Calculations on interstitial H near the interface of SiO2 on the polar faces of GaN (2.2 Å into the GaN from interface 2, the N face, (000-1), of GaN against SiO2, bonded to 1 N at charge +1, bonded to 3 Ga at charge -1) with hybrid DFT (HSE06) (remark: one site in one model; shallow levels aren't counted) yield a lowest-energy charge state with the Fermi level at the GaN valence band edge of 1 e and a favored charge state under n-type-limit conditions, E_F = E_C of GaN of -1 e.

With TASK, we obtain for an N vacancy near the interface of Si3N4 deposited on the polar faces of GaN (interface 1: Ga-polar GaN(0001) against Si3N4, site 3.9 Å into GaN with 4 Ga neighbours) (remark: one site in one model; shallow levels aren't counted) a lowest-energy charge state with the Fermi level at the GaN valence band edge of 1 e and a favored charge state under n-type-limit conditions, E_F = E_C of GaN of -1 e.